Crystal & Symmetry & System & Theory & Remark & Result \\
\hline
MoWTa$_2$P$_4$ & P-6m2, hexagonal & H$_{i}^{×}$, calculated in a cell of 32 atoms & PBEsol & - & density of states within about 0.4 eV of the Fermi energy 0.407 states/eV per atom \\
Y$_2$GeSb(001) surface & Cmcm, orthorhombic & 8.2 Å thick film & r2SCAN+SOC & - & workfunction 3.5 eV \\
SnZrS$_4$ & Cm, monoclinic & sheet, 2-layer & r2SCAN+D3(BJ) & - & calculated band gap 0.6 eV \\
kaolinite H$_4$Al$_2$Si$_2$O$_9$ & - & sheet, 1L & HSEsol & doubtful & VBM depth below vacuum 9.6 eV \\